Simulation summary

| Formula | Symmetry | Functional | Remark | Result |
|---|---|---|---|---|
| rhombohedral BaSrAuZn | R3m, no. 160 | r2SCAN+D3(BJ)-ATM | - | near-Fermi-level density of states (DOS, window half-width ≈ 0.2 eV) 0.861 states/eV per atom; mean Fermi velocity ⟨v<sub>F</sub>⟩ 3.734 10⁵ m/s |
| stannite-type copper cadmium tin sulphide | - | DFT-r2SCAN | - | highest Γ-point phonon frequency of the simulation cell 345.7 cm⁻¹ |
| Hf2ZrVN4 | P4mm | DFT-PBEsol | not the ground state | Debye temperature from elastic constants 564.0 K |
| L21 Rh<sub>2</sub>CuSn | - | DFT-r2SCAN | - | formation energy -0.4 eV/atom |